DFT results

According to HSE06 hybrid DFT, the (110) facet of SrSiAs2 (space group I-42d) (7.5 Å thick film) has a theoretical minimum direct energy gap of 2.002 eV. At the r2SCAN meta-GGA level, a C-for-N substitution (C_N) in Ba2NH (space group R3m) (1/7 substitution) shows a substitution energy E_sub of 3.6 eV. According to AM05, a neutral P vacancy (site 4 of 4) in In6AlP7 (space group Cm) (28-atom cell) (remark: doubtful: the moment doesn't fit the electron count, so bands are partly filled on this k-mesh) has a theoretical largest energy gap near the Fermi level of 0.498 eV and a theoretical gap between the highest occupied and lowest unoccupied levels of 0.000 eV. According to DFT (PBEsol), Cd substituting for Zn in ZnO (space group F-43m) (1 in 16) has a substitution energy E_sub of 1.1 eV. According to vdW-DF2, Lu substituting for Ba in BaH5O3Cl (space group P4/nmm) (1 in 4) (remark: doubtful: it includes the strain energy of another functional's geometry) has a substitution energy E_sub of 3.8 eV. According to PET-OMAD-S (machine-learned potential), ordered Ba0.5Sr0.5Cd2 (space group F-43m) has an atomic volume of 28 A^3/atom. According to r2SCAN meta-GGA, Y3MoC3 (space group Cmcm) has a DOS within ~0.4 eV of EF of 0.409 states/eV per atom. According to DFT (PBEsol), a neutral Mg vacancy in KLiMgO2 (space group C2/m) (30-atom cell, from the pure elements) has a formation energy of 7.2 eV. At the PBEsol+DMFT level, VNi3Se4 (space group P-43m) shows a maximum dynamically screened moment of a d shell in the paramagnetic state of 0.268 μ_B and a largest instantaneous d-shell magnetic moment of 1.832 μ_B. At the DFT (PBEsol) level, neutral Sr on the Cs site (Sr_Cs) in Cs2SrMgBi2 (space group P-4m2) (24-atom cell, chemical potentials of the pure elements) shows a formation energy of 0.4 eV. At the DFT (PBEsol) level, neutral Al on the Ga site (Al_Ga) (site 3 of 4) in Ga2AlN2As (space group Pm) (24-site supercell) shows a DOS within ~0.4 eV of EF of 0.096 states/eV per atom. According to SevenNet-l3i5 (machine-learned potential), a Fe-for-Ni substitution (Fe_Ni) in MgCeNi4 (space group F-43m) (1/32 substitution) has a substitution energy E_sub of 0.5 eV. According to r2SCAN+D3(BJ), the (10-10) facet of MAX-phase Hf2AlC (5.6 Å thick film) has a workfunction of 4.3 eV. According to DFT (PBEsol), an Y-for-Sr substitution (Y_Sr) in SrLa2Ag (space group P4mm) (1/8 substitution) has a DOS within ~0.4 eV of EF of 1.185 states/eV per atom. At the DFT (PBEsol) level, the (10-10) facet of FeCo3 (space group P-3m1) (10.6 Å thick film) (remark: doubtful) shows a workfunction of 4.8 eV. At the r2SCAN meta-GGA level, the (110) facet of Sc2FePt (space group P4/mmm) (4.5 Å thick film) shows an average nearest-neighbor distance of 2.407 Å, an extent of the slab's atomic coordinates along the surface normal of 2.579 Å and a minimum atomic pair distance r_min of 2.302 Å.